[r2SCAN meta-GGA] In2BiSe (R-3m), on the lattice of In2BiTe: average nearest-neighbour interatomic distance = 3.097 Å, mean bond length between the Se site and its 6 nearest neighbours = 3.072 Å
[r2SCAN meta-GGA] SnCsBr3 (P4/mbm), with the lattice vectors of CsPbBr3: average nearest-neighbour interatomic distance = 3.144 Å, mean bond length between the Sn site and its 6 nearest neighbours = 2.975 Å
[HSE06 hybrid DFT] ordered Si0.5Sn0.5 (P-3m1), +2% [11-20] uniaxial strain, lateral dimensions fixed: average nearest-neighbour interatomic distance = 2.543 Å, shortest Si–neighbor distance in the first coordination shell = 2.348 Å, d_max from Si to its first coordination shell = 2.625 Å
[r2SCAN meta-GGA] NbCo2Pt (P4/mmm), on the lattice of VCo2Pt: average nearest-neighbour interatomic distance = 2.597 Å, mean bond length between the Nb site and its 12 nearest neighbours = 2.600 Å